MgPd2Zn in P4/mmm; DFT (PBEsol); electronic density of states near the Fermi level (within about 0.2 eV): 0.239 states/eV per atom; average Fermi velocity: 9.986 10⁵ m/s; arithmetic mean of the Voigt and Reuss shear moduli: 49.08 GPa; isotropic Young's modulus in the Voigt–Reuss–Hill (VRH) scheme: 130.8 GPa; elastic modulus C$_{11}$: 197.0 GPa; elastic modulus C$_{12}$: 80.45 GPa
NbCo2Ga in Fm-3m; DFT (r2SCAN); electronic density of states near the Fermi level (within about 0.2 eV): 0.208 states/eV per atom; average Fermi velocity: 4.620 10⁵ m/s; spin polarization near E$_{F}$: 98.40 %; maximum site-projected spin moment: 1.168 μ_B
Zr$_{3}$C$_{2}$N in P$\bar{3}$m1, (10$\bar{1}$0) slab, d$_{slab}$ = 5.7 Å; hybrid DFT (HSE06); electronic density of states near the Fermi level (within about 0.2 eV): 0.451 states/eV per atom
ZrNbCGe in P$\bar{3}$m1, (11$\bar{2}$0) slab, d$_{slab}$ = 4.9 Å; DFT (r2SCAN); electronic density of states near the Fermi level (within about 0.2 eV): 0.699 states/eV per atom
La$_{8}$Ag$_{2}$Al in C2/m, (110) slab, d$_{slab}$ = 14.8 Å; r2SCAN-L; electronic density of states near the Fermi level (within about 0.2 eV): 1.238 states/eV per atom
MnPtCuAl, (110)-oriented film, about 11 Å thick, with indium in place of the outermost aluminum; DFT (PBEsol); electronic density of states near the Fermi level (within about 0.2 eV): 0.475 states/eV per atom; spin polarization near E$_{F}$: -16.32 %; maximum site-projected spin moment: 3.817 μ_B
NbZnGa in P4/nmm; DFT (r2SCAN); electronic density of states near the Fermi level (within about 0.2 eV): 0.214 states/eV per atom
CaNbO3 in R3c, (11-20) surface, 5.6 Å film; DFT (r2SCAN); electronic density of states near the Fermi level (within about 0.2 eV): 0.556 states/eV per atom